HSE06 hybrid DFT run on ordered NbW2.5Mo2.5 (C2/m) finished: electronic DOS in a window of about ±0.4 eV centered on the Fermi energy = 0.359 states/eV per atom
DFT-LDA run on Ba5As2 (C2/c) finished: electronic DOS in a window of about ±0.4 eV centered on the Fermi energy = 1.035 states/eV per atom